Computed values

We ran r2SCAN+rVV10//rev-vdW-DF2 on the reaction RuO4(g) + 4 CH3OH(g) → Ru(s) + 4 HCHO(g) + 4 H2O(g) (remark: this method missed its lab check, putting depositions too far uphill) and found that its electronic reaction energy is -1.86 eV, its reaction free energy with each gas at 1 bar (200 °C) is -4.33 eV, its reaction free energy with each gas at 1 bar (300 °C) is -4.77 eV and its reaction free energy with each gas at 1 bar (400 °C) is -5.21 eV.

When IrH(PF₃)₄(g) + 9/2 N₂O(g) → Ir(s) + 4 POF₃(g) + 9/2 N₂(g) + 1/2 H₂O(g) is calculated with RPBE//rev-vdW-DF2 (remark: this method missed its lab check, putting depositions too far uphill), the electronic reaction energy is -11.52 eV, the reaction free energy with each gas at 1 bar (200 °C) is -14.06 eV, the reaction free energy with each gas at 1 bar (300 °C) is -14.55 eV and the reaction free energy with each gas at 1 bar (400 °C) is -15.03 eV.